NbCrN (space group P4/nmm), B substituting for N, 1 in 8 by r²SCAN+SOC -> electronic density of states near the Fermi level (within about 0.4 eV) 0.379 states/eV per atom
WMo2VSe8 (space group #156), molybdenum-site bismuth (site 2 of 2), 1 in 6 by DFT-r2SCAN -> electronic density of states near the Fermi level (within about 0.4 eV) 0.204 states/eV per atom, spin polarisation in the vicinity of the Fermi level 3.34 %, cell spin magnetic moment 3.292 μ_B, highest spin magnetic moment among all atomic sites 1.163 μ_B
MnFeCo2As2 (space group Pmc21) by rMS-RPBEl -> electronic density of states near the Fermi level (within about 0.4 eV) 0.567 states/eV per atom, spin polarisation in the vicinity of the Fermi level -3.98 %, highest spin magnetic moment among all atomic sites 3.601 μ_B
Mg3Y3Pt2Al (space group P31m) by DFT-HSE06 -> electronic density of states near the Fermi level (within about 0.4 eV) 0.597 states/eV per atom
ScNbP (space group #62) by DFT-r2SCAN -> electronic density of states near the Fermi level (within about 0.4 eV) 0.442 states/eV per atom
Ti3Pd3Si2Ge (space group P-6) by LAK -> electronic density of states near the Fermi level (within about 0.4 eV) 0.560 states/eV per atom
Zn3In2Ge3N8 (space group #35) by DFT-PBEsol -> electronic density of states near the Fermi level (within about 0.4 eV) 0.088 states/eV per atom
ScRhPtSn (space group #119) by DFT-HSE06 -> electronic density of states near the Fermi level (within about 0.4 eV) 0.237 states/eV per atom